Within PBE+D3(BJ), MoReS₂Te₂ (space group P3m1, trigonal) ((0001)-plane biaxial strain: -4.5%, cell clamped out of plane) is found to have a calculated band-gap energy of 0.00 eV.
Within PBE, a 2D form of ordered In₀.₅Ga₀.₅S (using the InGaSe₂ cell parameters) is found to have a calculated band-gap energy of 1.02 eV.